1. Hf$_2$MoIn [P4/mmm]: PBEsol atomic volume 19.4 Å³/atom
2. ordered Hg$_{0.5}$Zn$_{0.5}$Se [I$\bar{4}$2d], on the lattice of CdZnSe2: M06 calculated minimum vertical band gap 1.651 eV